First-principles data

Cs₃F₂Br [P3̄m1, trigonal] (cell parameters taken from Cs₃F₂Cl) was studied in GGA-PBEsol (remark: without LO-TO splitting), where its top zone-centre optical mode equals 205 cm-1. Within SevenNet-l3i5 (machine-learned potential), SnGe₄Si [Imm2, orthorhombic] (at 3 GPa) (remark: without LO-TO splitting) is found to have a top zone-centre optical mode of 359 cm-1. Within GGA-PBEsol, MgIn₂Se₄ [I4̄, tetragonal] (remark: without LO-TO splitting) is found to have a top zone-centre optical mode of 287 cm-1. Within rVV10, SnSbTe₃ [P2₁/m, monoclinic] (cell parameters taken from GeSbTe₃) (remark: without LO-TO splitting) is found to have a top zone-centre optical mode of 162 cm-1.